First-principles data

Compound, System, Functional, Remark, Result
anatase polymorph of TiO2 with 1 O-site vacancy and substitution of 2 Ti by La per 16 formula units, "most stable arrangement identified, P1 cell fully relaxed at 0 GPa", DFT-PBEsol, not checked against measurements; the anatase cell is partly reconstructed; functionals give different space groups, "lowest non-acoustic phonon frequency at the gamma point (47-atom cell, LO-TO splitting omitted) 54 cm-1; maximum optical phonon frequency at Γ (47-atom cell, LO–TO splitting neglected) 893 cm-1"
"Sr3Ti2O7:Hf (Ruddlesden-Popper structure, 1 Hf in place of Ti per 2 f.u.)", "C2 symmetry, relaxed to zero stress", DFT-PBEsol, not checked against measurements; its symmetry isn't settled, "lowest non-acoustic phonon frequency at the gamma point (24-atom cell, LO-TO splitting omitted) 17 cm-1; maximum optical phonon frequency at Γ (24-atom cell, LO–TO splitting neglected) 832 cm-1"